First-principles data

Q: What does r2SCAN give for an In atom (with a share of the trapped electrons; neighbours O at 2.11, 2.12 and 2.21 Å; nearest metal Zn at 2.64 Å; 1.87 Å from the defect) at an O vacancy (charge 0; the missing O was bonded to 2 In and 1 Zn; nearest metals Zn at 1.6 Å, In at 1.9 Å, In at 2.5 Å, Ga at 3.0 Å and Ga at 3.5 Å) in a-InGaZnO4 at a low density of 4.75 g/cm³ (remark: a learned potential made the glass)?
A: The s-electron gain inside the atomic sphere vs. the same atom with no defect is 0.12.